{"compound": "Ca₂PdZrO₆", "space_group": "C2/m, #12", "method": "r²SCAN", "ρ [g/cm3]": 5.20, "decomposition energy ΔEd (compound minus competing phases) [meV atom⁻¹]": 50, "cohesive energy per atom [eV atom⁻¹]": 5.69}
{"compound": "Cu2Ru2O5", "space_group": "P1", "method": "r²SCAN", "net magnetic moment μ [μ_B/atom]": 0.01}
{"compound": "monoclinic TlGaSe₂", "space_group": "C2/c, #15", "method": "r²SCAN+rVV10", "energy release (−ΔE) on reactive uptake of O₂ [eV per molecule]": 4.56, "O₂ uptake by weight in the first reaction step [%]": 5.6}
{"compound": "half-Heusler HfIrAs", "method": "the RPA on formation and cohesion (on r²SCAN's orbitals)", "cohesive energy in the random-phase approximation [eV atom⁻¹]": 6.38}
{"compound": "YGa₃O₆", "space_group": "Pbca, #61", "method": "r²SCAN", "cell volume per atom [Å³ per atom]": 12.0}
{"compound": "InTiF4", "space_group": "P21/c", "method": "r²SCAN+U", "cell volume per atom [Å³ per atom]": 16.9}
{"compound": "SiP₂O₇", "space_group": "C2/c, #15", "system": "no spin", "method": "r²SCAN", "ρ [g/cm3]": 3.45, "cohesive energy per atom [eV atom⁻¹]": 5.60, "measured": "SiP2O7 (AIII, monoclinic, P21/c): density = 3.046 g/cm³ (single crystal, X-ray density, X-ray diffraction)"}
{"compound": "GaSi", "space_group": "C222₁, #20", "method": "r²SCAN", "net magnetic moment μ [μ_B/atom]": 0.00}
{"compound": "NaFeO2", "space_group": "Pna21", "method": "HSE06", "theoretical bandgap energy [eV]": 4.65}
{"compound": "SrCuMn₂O₅", "space_group": "P2₁/c, #14", "method": "r²SCAN+U", "max. atomic moment [μ_B]": 3.30, "magnetisation μ0M [T]": 0.00, "magnetic energy difference ΔE = E_other − EFM (lowest-energy other order) [meV per magnetic atom]": -37}
{"compound": "Sr₂CoO₃Br", "space_group": "P2₁/m, #11", "method": "r²SCAN+U+rVV10", "net magnetic moment μ [μ_B/atom]": 0.00}
{"compound": "Ca₃C₃Se", "space_group": "P6̄m2, #187", "method": "r²SCAN", "enthalpy of formation [eV atom⁻¹]": -0.77}
{"compound": "TiMn₂C", "space_group": "P4/nmm, #129", "system": "double counting: fixed, bands: r2scan, kelvin: 600", "method": "r²SCAN+DMFT at 600 K with a fixed double counting, paramagnetic", "paramagnetic DMFT band gap [eV]": 0.0, "DMFT long-time local moment along one axis in the paramagnetic state, maximum over sites [μ_B]": 2.02, "maximum DMFT instantaneous local moment √⟨m_z²⟩ [μ_B]": 2.76}
{"compound": "YAu₃O₃", "space_group": "C2, #5", "method": "r²SCAN", "net magnetic moment μ [μ_B/atom]": 0.00}
{"compound": "BaCo₂Ge₂", "space_group": "I4/mmm, #139", "method": "r²SCAN", "K0 [GPa]": 58}
{"compound": "Li₂MoTe₃", "space_group": "Amm2, #38", "method": "r²SCAN", "cell volume per atom [Å³ per atom]": 25.5}
{"compound": "Li₂AgSiO₄", "space_group": "I4̄2m, #121", "method": "r²SCAN", "net magnetic moment μ [μ_B/atom]": 0.00}
{"compound": "ordered Mg₀.₅Zn₀.₅O", "space_group": "P3m1, #156", "method": "r²SCAN", "K0 [GPa]": 137}
{"compound": "Li₂B₃O₄N", "space_group": "Pm, #6", "method": "r²SCAN", "cell volume per atom [Å³ per atom]": 6.8}
{"compound": "CaFe₂N₃", "space_group": "Cmc2₁, #36", "method": "r²SCAN", "shear modulus G [GPa]": 38, "Young modulus [GPa]": 105}
{"compound": "NbVSe6", "space_group": "Pm", "method": "r²SCAN+rVV10", "K0 [GPa]": 43}
{"compound": "SrMn₃HfN₅", "space_group": "R3m, #160", "method": "r²SCAN", "cell volume per atom [Å³ per atom]": 11.2}
{"compound": "InRhVO₆", "space_group": "P4₂nm, #102", "method": "r²SCAN", "theoretical bandgap energy [eV]": 0.00}
{"compound": "La2Sc4O9", "space_group": "C2/m", "method": "HSE06", "theoretical minimum vertical gap between the valence and conduction bands [eV]": 4.64}
{"compound": "HgBeO2", "space_group": "P1", "method": "r²SCAN+rVV10", "ρ [g/cm3]": 8.45, "decomposition energy ΔEd (compound minus competing phases) [meV atom⁻¹]": 109, "cohesive energy per atom [eV atom⁻¹]": 4.21}
{"compound": "Cd3IrO6", "space_group": "R-3", "method": "r²SCAN", "cell volume per atom [Å³ per atom]": 12.9}
{"compound": "Mg₂FeScMo₂O₈", "space_group": "Pmma, #51", "method": "r²SCAN+U", "net magnetic moment μ [μ_B/atom]": 0.00}
{"compound": "NbWS₄", "space_group": "P6̄m2, #187", "method": "r²SCAN", "enthalpy of formation [eV atom⁻¹]": -1.04}
{"compound": "MnSi2Bi", "space_group": "P4/nmm", "method": "r²SCAN+rVV10", "cell volume per atom [Å³ per atom]": 18.1}
{"compound": "Bi₂Cd₅O₈", "space_group": "I4/mmm, #139", "method": "r²SCAN", "cell volume per atom [Å³ per atom]": 14.5}
{"compound": "Co2As2O5", "space_group": "P-1", "method": "r²SCAN+U", "ρ [g/cm3]": 4.76}
{"compound": "InNb3O6", "space_group": "P-421m", "method": "r²SCAN", "cell volume per atom [Å³ per atom]": 13.5}